Computed values

GGA-PBEsol run on cubic BAs (#216), Na_i, q = +1 finished: d(Na–B) for the 4 closest B atoms = 2.18 Å, Na–B bond-stretching force constant (4 nearest B neighbours) = 6.0 eV/Å², d(Na–As) for the 6 closest As atoms = 2.49 Å, Na–As bond-stretching force constant (6 nearest As neighbours) = 5.2 eV/Å²